Computed values

When Rb2HgSe2 (C2/m) is calculated with DFT (r2SCAN), the E_form is -0.99 eV per atom.
When CrZn2S4 (I-42m) is calculated with rev-vdW-DF2, the E_form is -0.59 eV per atom.
When ordered Mg0.25Zn0.75S0.625Se0.375 (P3m1) is calculated with rMS-RPBEl (remark: doubtful: it includes the strain energy of another functional's geometry), the E_form is -0.81 eV per atom.
When Hf2FeZn (P4/mmm) is calculated with DFT (PBEsol), the E_form is -0.28 eV per atom.